First-principles data

Formula, Case, Theory, Remark, Result
Ge-I, "N on a lattice site, M_tot = 0 μ_B at q = +1, M_tot = 1 μ_B at q = 0", DD-r2SCAN + one-dimensional multiphonon theory with HSE06 coupling, "other routes probably dominate; depends on where the coupling is taken; such values missed their lab check badly, and real capture can be far faster", "direct multiphonon-emission cross section for valence-band hole capture at 300 K, q = 0 2.4e-22 cm²"
the aqueous cleavage of the Ge-O bond of Ge(GeH3)3-OH (a cluster model of germanium) by F⁻, "3 further explicit waters, etchant at 1 mol/L, associative path", LC-ωPBE-D3(BJ)/SMD//B3LYP-D4, this method missed its lab check, "ΔG‡(25 °C, largest rise from reactants or any earlier minimum) 79.9 kJ mol⁻¹; log₁₀(k_TST/s⁻¹) per bond (25 °C, [etchant] = 1 M) -1.2"
sublimation reaction 2 ZnCl2(s) → Zn2Cl4(g), "layered, space group P42/nmc, Z = 2 per primitive cell", r2SCAN-D4//rev-vdW-DF2, the same calculation in rev-vdW-DF2 missed its lab check on differences between like compounds, vibrationless sublimation energy Δ_subE at 0 K 207.0 kJ mol⁻¹; enthalpy of sublimation at 298 K 202.0 kJ mol⁻¹
ZrO2 with the monoclinic P21/c structure and dual cation substitution by In (12.5%) and Ta (12.5%), "stress-free, Zr24In4Ta4O64 SQS supercell, one configuration", r2SCAN+rVV10, not checked against measurements, Hill-averaged bulk modulus 158 GPa; VRH shear modulus 87 GPa